Simulation summary

Compound	System	Functional	Remark	Result
initially clean Si(100)-p(2×2) buckled-dimer surface with F at a coverage of 13.5 × 10¹⁴ cm⁻²	one impact of a neutral 50 eV Ar atom, incident along the normal, on a line that passes 1.99 Å from F 0.9 Å above the top and 1.23 Å from F 0.2 Å below the top, slab at 0 K	r²SCAN	not checked against measurements; a longer run might end differently; one trajectory, not a mean	ΔE_final of the relaxed Ar-holding slab and everything that left it, at rest, relative to the untouched slab plus free Ar 6.31 eV
low-cristobalite SiO2(101) carrying 4.9 non-geminal silanols per nm², with 2.5 HCl per nm² added	one impact of a neutral 25 eV Ar atom, incident along the normal, on a line that passes 1.64 Å from O 0.3 Å below the top and 1.97 Å from H at the top, slab at 0 K	PBEsol on r2SCAN geometries	not checked against measurements; a longer run might end differently; one trajectory, not a mean	post-impact energy of the relaxed slab and all species leaving it, kinetic energy excluded, with respect to the original slab and the isolated projectile 1.43 eV
Si0.5Ge0.5(100)-(2×1), with one H on each dimer atom	one impact of a neutral 25 eV Ar atom, incident along the normal, aimed at a point 0.1 Å from the highest Si atom, on a line that passes 0.50 Å from H 1.4 Å above the top and 0.10 Å from Si at the top, slab at 0 K	r²SCAN	not checked against measurements; a longer run might end differently; not converged with the k-mesh; one trajectory, not a mean	post-impact energy of the relaxed slab and all species leaving it, kinetic energy excluded, with respect to the original slab and the isolated projectile 6.89 eV
GaN(0001) with 0.75 ML Cl (three per four top-layer Ga atoms)	one impact of a neutral 50 eV Ar atom, incidence 0° from the normal, target 0.1 Å from the outermost atom, Cl, straight path 0.13 Å from Cl elevated 2.1 Å above the top and 0.40 Å from Ga at the top, T_slab = 0 K	r²SCAN	not checked against measurements; one trajectory, not a mean	post-impact energy of the relaxed slab and all species leaving it, kinetic energy excluded, with respect to the original slab and the isolated projectile 3.79 eV
amorphous Al2O3 with no surface termination	one impact of a neutral 15 eV Ar atom, along the surface normal, targeted 0.1 Å off the highest Al atom, path 0.10 Å from Al (0.5 Å below the top) and 1.69 Å from O (at the top), 0 K slab	RPBE on r2SCAN geometries	not checked against measurements; one trajectory, not a mean; a learned potential made the glass	post-impact energy of the relaxed slab and all species leaving it, kinetic energy excluded, with respect to the original slab and the isolated projectile 0.55 eV